DFT results

At the r²SCAN level, polar orthorhombic (Pca21) ZrO2 ((101) film at 0% biaxial strain, uniform polarization reversal with the polar and spacer layers swapping roles) (remark: not checked against measurements) shows a P<sub>s</sub> = ΔP/2 along the c axis of 51.7 μC cm⁻².